First-principles data

orthorhombic antimony(III) selenide, substitutional Sr impurity at the Sb site, at the 4c position, 6 × Se at ⟨d⟩ = 2.95 Å
functional: r2SCAN+rVV10
Bader charge of the Sr atom in charge state +1: 1.49 e
Bader charge of the Sr atom in charge state -1: 1.50 e